First-principles data

reaction SiF3(NHCH3) + H2O → CH3(NH2) + SiF3(OH) in aqueous solution, non-ionized species at 1 mol·L⁻¹ in pure water, solvent not modeled explicitly | PBE0-D3(BJ)/SMD//B3LYP-D4 (remark: checked against only a few measurements) | Gibbs free energy of reaction at 25 °C -36.4 kJ mol⁻¹
reaction Si(OH)2(OSiH3)(CH2NH2) + H2O → Si(OH)3(CH2NH2) + SiH3(OH) in aqueous solution, non-ionized species at 1 mol·L⁻¹ in pure water, solvent not modeled explicitly | r²SCAN-D4/SMD//B3LYP-D4 (remark: checked against only a few measurements) | Gibbs free energy of reaction at 25 °C 5.5 kJ mol⁻¹
the aqueous reaction H3PO4 + Ge(OH)2(GeH3)(OGeH3) → P(O)(OH)2(OGe(OH)2(GeH3)) + GeH3(OH), undissociated molecules at 1 mol/L in pure water, no explicit solvent | r²SCAN-D4/SMD//B3LYP-D4 (remark: checked against only a few measurements) | Gibbs free energy of reaction at 25 °C -10.4 kJ mol⁻¹
the aqueous reaction SiH3(CH3) + H2O2 → SiH2(OH)(CH3) + H2O, undissociated molecules at 1 mol/L in pure water, no explicit solvent | PBE0-D3(BJ)/SMD//B3LYP-D4 (remark: checked against only a few measurements) | Gibbs free energy of reaction at 25 °C -416.5 kJ mol⁻¹
HF + SiF3(Ge(SiH3)3) → SiF4 + GeH(SiH3)3 (in water), non-ionized species at 1 mol·L⁻¹ in pure water, solvent not modeled explicitly | DLPNO-CCSD(T)/CBS//B3LYP-D4 plus ωB97M-V/SMD solvation (remark: checked against only a few measurements; the continuum hydrates HF too weakly) | Gibbs free energy of reaction at 25 °C -109.4 kJ mol⁻¹
the aqueous reaction HCl + Sc(OH)2(NHScF(OH)(H2O))(H2O) → Sc(OH)2(NH2)(H2O) + ScFCl(OH)(H2O), undissociated molecules at 1 mol/L in pure water, no explicit solvent | ωB97M-V/SMD//B3LYP-D4 (remark: checked against only a few measurements) | Gibbs free energy of reaction at 25 °C -113.4 kJ mol⁻¹ | electronic reaction energy -105.4 kJ mol⁻¹
reaction H2O + SiF3(SiH2OH) → SiH3(OH) + SiF3(OH) in aqueous solution, non-ionized species at 1 mol·L⁻¹ in pure water, solvent not modeled explicitly | ωB97M-V/SMD//B3LYP-D4 (remark: checked against only a few measurements) | Gibbs free energy of reaction at 25 °C -129.8 kJ mol⁻¹ | electronic reaction energy -113.1 kJ mol⁻¹
the aqueous reaction HCl + Ge(OH)2(GeH3)(OGeH3) → GeH3(OH) + GeCl(OH)2(GeH3), undissociated molecules at 1 mol/L in pure water, no explicit solvent | r²SCAN-D4/SMD//B3LYP-D4 (remark: checked against only a few measurements) | Gibbs free energy of reaction at 25 °C -41.2 kJ mol⁻¹